First-principles data

diamond (C), V$_{C}$-Sn$_{C}$ pair, charge +1, spin 1/2, about C2h symmetry, nucleus: C with 3 C at 1.51 Å and 1 Sn at 2.09 Å, with the most spin, mean of 2 alike by HSE06 => isotropic ¹³C hyperfine coupling constant 75.5 MHz, b(¹³C) (where A∥ = a + 2b) 28.6 MHz, spin density integrated over the atom's Voronoi cell 0.240 electrons, integrated s spin density inside the atomic PAW sphere 0.015 electrons, PAW-sphere p spin population of the atom 0.155 electrons
4H-SiC (space group No. 186), Mg$_{Si}$-Mg$_{Si}$ pair, 4H polytype, charge +1, spin 5/2, on the hexagonal site of Si and the quasi-cubic site of Si, about Cs symmetry, nucleus: C with 3 Si at 1.84 to 1.86 Å and 1 Mg at 2.11 Å, 3.46 Å from the atom with the most spin, mean of 2 alike by r²SCAN on HSE06 geometries (remark: in a test radical the isotropic part was over 25% off the all-electron value) => isotropic ¹³C hyperfine coupling constant 12.5 MHz, b(¹³C) (where A∥ = a + 2b) 8.22 MHz
baddeleyite-type HfO$_{2}$, Ti$_{Hf}$-C$_{O}$ pair, charge +1, spin 1/2, on the O site with 3 Hf at a mean 2.08 Å, about C1 symmetry, nucleus: C with 1 O at 1.39 Å, 1 Ti at 1.96 Å and 2 Hf at 2.36 to 2.68 Å, part of the defect and with the most spin by DD-PBE0 on HSE06 geometries (remark: this charge is never the stable one) => isotropic ¹³C hyperfine coupling constant 60.8 MHz, b(¹³C) (where A∥ = a + 2b) 54.1 MHz, spin density integrated over the atom's Voronoi cell 0.606 electrons